Compound, Symmetry, System, Method, Resistivity from phonons at 300 K (in the basal plane) [μΩ cm], Resistivity from phonons at 300 K (along c) [μΩ cm], Electron-phonon coupling constant λ, Electrons' mean free path at 300 K [nm], expt.
NiAu₃, I4/mmm, -, DFT-PBEsol, 2.802, 2.373, 0.097, 35.77, -
SrAlPt₂Sn, I4̄m2, -, DFT-r2SCAN, 11.84, 30.58, 0.422, 8.843, -
MgAg₂Zn, P4/mmm, -, DFT-r2SCAN, 5.216, 5.472, 0.334, 17.99, -
Au, R-3m, -, DFT-PBEsol, 2.777, 3.052, 0.201, 30.91, "Au (Fm-3m): resistivity 2.4 μΩ cm (bulk value), electron–phonon coupling constant 0.13 (femtosecond pump-probe reflectivity); Au (fcc, Fm-3m): resistivity 2.2 μΩ cm (293 K)"
NbW₇, P4/mmm, -, DFT-PBEsol, 5.295, 5.439, 0.203, 22.38, -
TaZnAl, P4/nmm, -, DFT-r2SCAN, 17.12, 40.45, 0.472, 6.380, -
MgPt₂Al, I4/mmm, -, DFT-r2SCAN, 5.436, 3.127, 0.232, 35.71, -
Ba2CaAu, P4/mmm, on the lattice of Ba2SrAu, DFT-PBEsol, 37.66, 42.23, 0.301, 5.902, -
LaTiSi₃, P6₃/mmc, -, DFT-r2SCAN, 23.25, 25.11, 0.193, 13.60, -
LaPd₂Ga₃, P6/mmm, in the LaCu₂Ga₃ lattice, DFT-PBEsol, 18.88, 18.05, 0.588, 6.482, -
PtAg, P6₃/mmc, -, DFT-r2SCAN, 4.164, 4.471, 0.222, 25.61, -
Mo₆IrCu, P4/mmm, -, DFT-r2SCAN, 17.66, 21.74, 0.749, 4.200, -
Ta₄CuGa, I422, -, DFT-r2SCAN, 80.02, 42.02, 0.458, 3.510, -
CaMg₂Ni₂, I4/mmm, -, DFT-r2SCAN, 15.14, 7.613, 0.224, 13.10, -
Rh2Cu3Al3, P-62m, -, DFT-r2SCAN, 11.93, 15.37, 0.313, 10.49, -
MgYCu₂Si₂, P3̄m1, in the MgYPt₂Si₂ lattice, DFT-r2SCAN, 27.81, 25.35, 0.508, 6.478, -